Formula; System; Method; Remark; Binding energy of the Mo 3d5/2 photoemission line (zero at the Fermi level, calibrated using one measured line) [eV]; Mo 3d5/2 relative binding energy (substrate line set to zero) [eV]; ΔBE_initial(Mo 3d5/2) vs. substrate peak [eV]; Mo 3d5/2 core-level shift from the substrate line (final-state part only) [eV]
Mo(110) surface with a 1/2 ML (2×1) oxygen overlayer in threefold sites; "surface Mo atom (bonded to H, O and 10 Mo, and to S of the adsorbate; 1.1 Å below the adsorbate-free surface's top heavy atom) beside reacted H2S (split into SH (on Mo) and H (on Mo)), coverage 0.89 per nm²"; r2SCAN ΔSCF on r2SCAN+rVV10 geometries; other products may be lower; 228.17; 0.27; 0.37; -0.10